According to HSE06, Be on B's site next to C on As's site in cubic BAs (space group F-43m) (in its lowest form at each charge) (remark: a charge isn't stable at this strain; not checked against measurements) has a change in defect formation energy at +2% biaxial strain in the (001) plane, most favorable orientation, charge state 0 of 189 meV.